Calculated properties

Within r²SCAN+D3(BJ), a 2D form of ZrSSe (space group P3m1, No. 156) (2-layer) is found to have a hole mass (harmonic mean over directions) of 0.239 m_e.
Within MACE-MPA-0+D3(BJ) (machine-learned potential), Ba4Te3Se (space group Pm-3m) is found to have a formation energy of -1.83 eV per atom.
Within GGA-PBE, the (0001) K3P surface (space group P6_3/mmc, No. 194) (film thickness 10.1 Å) is found to have a calculated band gap of 0.26 eV.
the (11-20) In2CTe surface (space group R3m, No. 160) (film thickness 8.0 Å) was studied in GGA-PBE, where its surface energy equals 0.42 J/m².
Within GGA-PBE, the (1 0 0) Ru2Ir surface (space group Immm, No. 71) (film thickness 6.8 Å) is found to have a density of states within about 0.2 eV of the Fermi level of 1.416 states/eV per atom.
the (0 0 1) tetragonal rutile VO2 surface (film thickness 5.6 Å) was studied in GGA-PBEsol, where its mean distance to the nearest neighbour equals 1.775 Å, its distance between the film's outermost nuclei equals 4.412 Å and its shortest distance between two atoms equals 1.742 Å.
The (11-20) surface of GePbCSn (space group P3m1) (4.0 Å film) was studied in GGA-PBEsol, where its surface energy equals 0.50 J/m².
NaLaHfZrO6 (space group Cm, No. 8) was studied in HSE, where its calculated band gap equals 5.53 eV.